First-principles data

MVS gives tetragonal W$_2$Ca$_3$N$_6$ (I4/mmm) (biaxially strained by +2% in the (001) plane) a calculated energy band gap of 0.0 eV.
Experiment gives Ti (P63/mmc) a bulk modulus of 107.7 GPa (293 K). EAM (force field) gives fcc titanium a B$_0$ of 99 GPa.
rev-vdW-DF2 gives trigonal Ti$_5$S$_6$Te$_4$ (P3m1) an atomic volume of 22 A^3/atom.
rev-vdW-DF2 gives BaSb2Nb2O9 (I4/mmm) a ΔE$_f$ of -2.4 eV/atom.
mBEEF predicts that trigonal CdGeSe (P3m1) has a reflectivity R(λ = 589 nm) of 69.08 %, a n(589 nm) of 3.221, an extinction coefficient at 589 nm of 4.884, a n(193 nm) of 0.908 and an extinction coefficient at 193 nm of 1.790.
GGA-PBEsol predicts that La6Sn3O2 (I4/mmm) (+0.8% biaxial strain in the (001) plane) has an atomic volume of 28 A^3/atom.
TM predicts that monoclinic InAuPd$_4$ (C2/m) has a density of states within about 0.2 eV of the Fermi energy of 0.473 states/eV per atom.
GGA-PBEsol gives SrMg2Ta2O8 (R3m) a calculated energy band gap of 3.4 eV.
GGA-PBEsol predicts that orthorhombic bismuth niobate (Cmc2$_1$) (ε_[010] = -2%, uniaxial) (remark: doubtful) has an electron band mass of 0.73 m_0.
GGA-PBEsol predicts that orthorhombic SnHfS$_2$Te$_2$ (Imma) (biaxially strained by -1.2% in the (001) plane) has an atomic volume of 26 A^3/atom.
v2-sregTM gives rhombohedral Pd$_3$SeS$_5$ (R3) (biaxially strained by +1% in the (0001) plane) a density of states within about 0.2 eV of the Fermi energy of 0.314 states/eV per atom.
GGA-PBEsol predicts that orthorhombic MoTaHf$_2$Ge$_2$ (Pmc2$_1$) has a ΔE$_f$ of -0.7 eV/atom.
MACE-MPA-0 (machine-learned potential) gives trigonal Co$_4$NbTa (P$\bar{3}$m1) (62% unlike-species pairs, P$\bar{3}$m1 ordering) a S-wave velocity of the polycrystalline material of 2.477 km s⁻¹ and an elastic Debye temperature θ$_D$ of 354.7 K.
GGA-PBEsol gives trigonal Al$_2$FeV$_3$C$_2$ (P3m1) (biaxially strained by +1% in the (0001) plane) a density of states within about 0.2 eV of the Fermi energy of 0.531 states/eV per atom, a degree of spin polarisation around E$_F$ of -15.09 %, a largest atomic spin magnetic moment of 1.411 μ_B, an energy relative to the unstrained structure of 2.252 meV atom⁻¹ and an avg. in-plane stress (+ = tension) of 3.314 GPa.
MACE-MPA-0 (machine-learned potential) predicts that tetragonal Al$_4$Ti$_2$Y (I4/mmm) has a C44 of 57.10 GPa, a Voigt-Reuss-Hill Poisson ratio ν$_{VRH}$ of 0.239, a polycrystalline P-wave velocity of 6.526 km s⁻¹, a S-wave velocity of the polycrystalline material of 3.820 km s⁻¹ and an elastic Debye temperature θ$_D$ of 479.0 K.
SevenNet-0 (machine-learned potential) predicts that Cs2CeI6 (P-3m1) has a C11 of 15.74 GPa, a C12 of 7.68 GPa, a C13 of 5.42 GPa, a C33 of 11.42 GPa and a C44 of 0.29 GPa.
SCAN gives Sn2VS3Te3 (P3m1) (remark: doubtful: it includes the strain energy of another functional's geometry) a ΔE$_f$ of -0.3 eV/atom.
PET-OMat-S (machine-learned potential) predicts that Pt6NiBi (P4/mmm) (remark: without LO-TO splitting) has a highest-frequency Γ mode without LO–TO splitting of 186 1/cm.
r²SCAN predicts that hexagonal ZrBaAs$_2$ (P6$_3$/mmc) (biaxially strained by +0.5% in the (10$\bar{1}$0) plane) has a length of lattice vector c of 14.89 Å, a volumetric mass density of 5.826 g/cm³, an average distance from each atom to its closest neighbor of 2.901 Å, a minimum first-shell distance around As of 2.785 Å, a maximum distance from As to its first-shell neighbors of 2.793 Å and a lattice strain Δd/d$_0$ of the (10$\bar{1}$0) planes of -0.412 %.
GGA-PBEsol gives orthorhombic HgMg$_3$S$_3$Se (Amm2) a S-wave velocity of the polycrystalline material of 2.064 km s⁻¹ and an elastic Debye temperature θ$_D$ of 239.6 K.
GGA-PBEsol gives monoclinic SnGaMg$_5$Ca (C2/c) a B$_0$ of 41 GPa.
HSE gives orthorhombic InCr$_2$MoB$_4$ (Pmmm) a ΔE$_f$ of 0.0 eV/atom.
HSE gives monoclinic H$_4$CrO$_2$Cl$_2$ (C2/m) (all spins aligned parallel) a largest atomic spin magnetic moment of 3.700 μ_B.
GGA-PBEsol gives cubic OsMn$_2$Si (F$\bar{4}$3m) (constrained to the Mn$_2$FeSi lattice) an average distance from each atom to its closest neighbor of 2.404 Å and an avg. NN distance at the Os site (8 neighbors) of 2.404 Å.